DFT results

At the TASK level, interstitial hydrogen near the interface between amorphous Al2O3 and the underlying amorphous InGaZnO4 (2.1 Å from interface 1 in a-InGaZnO4, bonded to 1 O for q = +1 and to 1 Zn for q = -1) (remark: one site in one model; a metastable level in HSE06; the same calculation in HSE06 missed its lab check) shows a transition level above valence band of amorphous InGaZnO4 (0/-1) of 0.78 eV.

At the HISS level, near-interfacial V_O defect with one H atom added, a-SiO2 on a-InGaZnO4, model #2 (depth in a-SiO2 = 1.7 Å, relative to interface 1) (remark: one site in one model; a metastable level in HSE06; the passivant doesn't stay bonded at the defect; a nearby site is lower; a lower state of another sort isn't counted; includes a wider rearrangement of the stack; the same calculation in HSE06 missed its lab check) shows a transition level above valence band of amorphous InGaZnO4 (+2/+1) of 3.01 eV.

At the HISS level, V_O near the a-HfO2/a-InGaZnO4 interface (site with 1 Ga, 2 In and 1 Zn neighbors in amorphous InGaZnO4, 6.4 Å away from interface 1) (remark: one site in one model; one charge is only metastable; the glass itself may hold the carrier; the defect moves or rebonds away from this site; not converged with the cell's size; a lower structure may be missing; the same calculation in HSE06 missed its lab check) shows a transition level above valence band of amorphous InGaZnO4 (+2/0) of 3.93 eV.